Within PET-OMat-S (machine-learned potential), LaLuY2O6 (space group Cm) is found to have a cell volume per atom of 14.3 Å³ per atom. Within SevenNet-l3i5 (machine-learned potential), SnSi$_{5}$C$_{6}$ (space group P31m) is found to have a C44 of 101.8 GPa, a Poisson's ratio (Voigt–Reuss–Hill average) of 0.250, a Vickers hardness (empirical model) of 17.93 GPa, a longitudinal wave speed c$_{L}$ in a polycrystal of 9.350 km s⁻¹, a speed of sound (shear waves, polycrystal) of 5.396 km s⁻¹ and a Debye temperature Θ$_{D}$ from the average sound velocity of 796.3 K. A sheet of BAs (space group P63/mmc) (3 layers) was studied in vdW-DF-cx, where its E$_{vac}$ − E$_{CBM}$ equals 5.05 eV. TiSiO$_{4}$ (space group I$\bar{4}$) was studied in GGA-PBE, where its lattice parameter a equals 5.620 Å and its unit-cell edge length c equals 7.949 Å.